Computed values

crystal & symmetry & theory & result \\
\hline
orthorhombic SnNi5Y12 & Immm, no. 71 & DFT-r2SCAN & elastic constant (C11) 100 GPa; elastic constant (C12) 32.5 GPa; elastic constant (C13) 44.8 GPa; elastic constant (C22) 97.9 GPa; elastic constant (C23) 37.5 GPa; elastic constant (C33) 107 GPa \\
orthorhombic VSi2 & Fddd, no. 70 & DFT-r2SCAN & elastic constant (C44) 121 GPa; elastic constant (C55) 151 GPa; elastic constant (C66) 160 GPa \\